Calculated properties

[r2SCAN] chalcopyrite Ga0.5Al0.5As: formation energy = -0.5 eV/atom
[vdW-DF3-opt1] SrBa2PbTeSe3 (space group Pm, #6): formation energy = -1.6 eV/atom
[r2SCAN] PbCd3Se2S2 (space group C2), +1.5% shear strain between [001] and [010]: softest optical mode frequency at q = 0 (negative if unstable) = 35.06 cm^-1
[r2SCAN] Sc2Fe3Ir (space group R-3m, #166) (remark: doubtful): cell volume per atom = 15 A^3/atom